First-principles data

Q: What does r²SCAN-D4/SMD//B3LYP-D4 give for the aqueous cleavage of the Si-O bond of Si(OH)3-OH by water (helped by NH4⁺) (extra explicit waters: 3, etchant: 1 M, mechanism: associative) (remark: this method missed its lab check; in ωB97M-V/SMD it lies below a neighboring minimum, so is no barrier from that side)?
A: The first transition-state free energy with respect to infinitely separated reactants (silicon–oxygen bond formation and hydrogen transfer, 25 °C) is 73.4 kJ mol⁻¹ and the ΔG(TS2, Si–O cleavage + H transfer) vs. separated reactants at 25 °C is 70.2 kJ mol⁻¹.

Q: What does ωB97M-V/C-PCM//B3LYP-D4 give for Si–H bond scission by NH<sub>2</sub>O⁻(aq) in the Si(OSiH<sub>3</sub>)(SiH<sub>3</sub>)<sub>2</sub>–H cluster representing the native oxide of Si (extra explicit waters: 3, etchant: 1 M, mechanism: associative) (remark: this method missed its lab check)?
A: The first transition-state free energy with respect to infinitely separated reactants (silicon–oxygen bond formation and hydrogen transfer, 25 °C) is 8.8 kJ mol⁻¹, the free energy ΔG of the reaction intermediate referenced to infinitely separated reactants (adduct, 25 °C) is -27.6 kJ mol⁻¹, the Gibbs energy change from the separated reactants to transition state 2 (Si–H bond scission accompanied by hydrogen transfer) at 25 °C is 49.3 kJ mol⁻¹ and the Gibbs free energy change from the separated reactants to the product complex at 25 °C is -91.1 kJ mol⁻¹.

Task: estimate the PBE0-D3(BJ)/SMD//B3LYP-D4 result for aqueous H<sub>2</sub>O<sub>2</sub> with NH<sub>3</sub> oxidizing the Si-Si bond of the Si native-oxide model cluster SiH(OSiH<sub>3</sub>)<sub>2</sub>-SiH<sub>3</sub> (+3 explicit H2O, [preassociated etchant] = 1 M, stepwise oxidation) (remark: this method missed its lab check; no saddle was found, so a constrained structure stands in for it).
Answer: free energy of the Si–O bond-forming transition state TS1 relative to the isolated reactants at 25 °C 56.7 kJ mol⁻¹

Task: estimate the ωB97M-V/SMD//B3LYP-D4 result for H<sub>3</sub>O⁺-assisted scission of the Hf–O bond of Hf(OH)<sub>3</sub>–OTi(OH)<sub>3</sub>, a cluster model of doped or mixed HfO<sub>2</sub>, by HF in aqueous solution (pathway with the new ligand coordinating to the metal first, 3 additional explicit waters, preformed etchant complex at 1 mol/L) (remark: this method missed its lab check; includes the metal's uptake of water; the metal may hold too few waters; forms with a further bridge, which can be much lower, were left out).
Answer: free energy of the Hf–F bond-forming transition state TS1 relative to the isolated reactants at 25 °C -72.5 kJ mol⁻¹, Gibbs free energy of the first intermediate (bond intact, new non-water ligand on the metal) relative to the separated reactants at 25 °C -152.0 kJ mol⁻¹, Gibbs free energy of the second intermediate (bond intact, new non-water ligand on the metal) relative to the separated reactants at 25 °C -134.5 kJ mol⁻¹ and free energy of the third transition state (Hf-O bond breaking) with respect to the isolated reactants at 25 °C -81.6 kJ mol⁻¹

Q: What does PBE0-D3(BJ)/SMD//B3LYP-D4 give for the cleavage of the Si–Si bond in the Si cluster model SiF<sub>3</sub>-SiH<sub>3</sub> by aqueous NH<sub>2</sub>O⁻ (extra explicit waters: 3, etchant: 1 M, mechanism: associative) (remark: this method missed its lab check; no saddle was found, so a constrained structure stands in for it)?
A: The free energy of the Si–N bond-forming transition state TS1 relative to the isolated reactants at 25 °C is 42.2 kJ mol⁻¹.

Task: estimate the PBE0-D3(BJ)/SMD//B3LYP-D4 result for the aqueous cleavage of the Si-O bond of SiH2(OSiH3)-OSiH3 (a cluster model of hydrogen silsesquioxane) by F⁻ (3 further explicit waters, etchant at 1 mol/L, associative path) (remark: this method missed its lab check; no saddle was found, so a constrained structure stands in for it).
Answer: free energy of the Si–F bond-forming transition state TS1 relative to the isolated reactants at 25 °C 51.0 kJ mol⁻¹ and Gibbs energy at 25 °C of the second transition state, where the silicon–oxygen bond breaks, referenced to infinitely separated reactants 67.0 kJ mol⁻¹

Q: What does ωB97M-V/C-PCM//B3LYP-D4 give for cleavage of the Si-C bond in SiF<sub>3</sub>-CH<sub>2</sub>Cl by aqueous HF<sub>2</sub>⁻, a cluster model for as-deposited and plasma-treated low-k dielectrics (extra explicit waters: 3, etchant: 1 M, mechanism: associative) (remark: this method missed its lab check; no saddle was found, so a constrained structure stands in for it)?
A: The free energy of the Si–F bond-forming transition state TS1 relative to the isolated reactants at 25 °C is 32.7 kJ mol⁻¹.

Task: estimate the r²SCAN-D4/SMD//B3LYP-D4 result for the aqueous reaction between the F⁻ anion and SiF<sub>3</sub>-C(SiH<sub>3</sub>)<sub>3</sub> (a cluster analogue of SiC or SiCO) that breaks the Si–C linkage (extra explicit waters: 3, etchant: 1 M, mechanism: associative) (remark: this method missed its lab check; no saddle was found, so a constrained structure stands in for it; in ωB97M-V/SMD it lies below a neighboring minimum, so is no barrier from that side).
Answer: free energy of the Si–F bond-forming transition state TS1 relative to the isolated reactants at 25 °C 35.0 kJ mol⁻¹